Formula  Symmetry  Functional  Result
SrLa2Te4  Cmcm  r²SCAN+rVV10  ⟨q_Bader⟩(Sr) 1.52 e; ⟨q_Bader⟩(La) 1.75 e; ⟨q_Bader⟩(Te) -1.25 e
Sc3NiSi3  C2/m  r2SCAN  ⟨q_Bader⟩(Sc) 1.51 e; ⟨q_Bader⟩(Ni) -0.83 e; ⟨q_Bader⟩(Si) -1.23 e